First-principles data

At the DFT-r2SCAN level, rhombohedral KNa₂Au₃Sb₂ in #166 shows a maximum phonon frequency at Γ (simulation cell) of 193.9 1/cm.